PET-OMat-S (machine-learned potential) predicts that Ga3SiCP2N (space group Pm) has a polycrystalline P-wave velocity of 6.892 km/s, a transverse acoustic velocity vT in polycrystalline form of 4.021 km/s and an elastic Debye temperature θD of 533.7 K.
vdW-DF3-opt1 predicts that a (10-10) slab of Cs2BiF6 (space group P-3m1) (22.4 Å film) (remark: doubtful: the average over energy may be far from the value at the Fermi level itself, and can even change the other way) has a near-Fermi-level density of states (DOS, window half-width ≈ 0.2 eV) of 0.562 states/eV per atom.
PET-OMAD-S (machine-learned potential) gives the (001) surface of Y5AuTe4 (space group I4/m) (9.1 Å film) a specific surface energy of 0.51 J/m2.
PET-OMAD-S (machine-learned potential) gives Pd4Ag3AuZn2 (space group Amm2) a formation energy of -0.30 eV per atom.
SevenNet-0 (machine-learned potential) predicts that FeCu2Pt2Pd4 (space group Imm2) has a bulk modulus B of 144 GPa.
GGA-PBEsol gives a neutral Ir vacancy (next to 10 Ir and 2 Nb) in NbIr8 (space group I4/mmm) (27-atom cell) a near-Fermi-level density of states (DOS, window half-width ≈ 0.4 eV) of 0.960 states/eV per atom.
r²SCAN gives the (010) surface of Mg2GeSiO6 (space group P21/c) (7.6 Å film) a specific surface energy of 1.58 J/m2.
AM05 predicts that the point defect P_S (site 2 of 6) in Pb3Cd5S6Te2 (space group Cm) (1 in 12) (remark: doubtful: it includes the strain energy of another functional's geometry) has a substitution energy E_sub of 1.85 eV.
r²SCAN predicts that the point defect Zn_Mg in MgNbGa2 (space group P4/mmm) (1 in 8) has a length of lattice vector a of 4.097 Å, a unit-cell parameter c of 3.889 Å, an average distance from the impurity site to the 12 nearest atoms of 2.814 Å and a relative change in volume per atom of -0.815 %.
r2SCAN+rVV10 predicts that Ru substituting for Re in ReSTe (space group I-4m2) (1 in 8) has a substitution energy E_sub of 0.62 eV.
r2SCAN+SOC predicts that Sr19LaPd8In4 (space group Cm) has a near-Fermi-level density of states (DOS, window half-width ≈ 0.4 eV) of 0.545 states/eV per atom.
r2SCAN+D3(BJ)-ATM predicts that Li substituting for V in V (space group Im-3m) (1 in 32) has a substitution energy E_sub of 1.80 eV.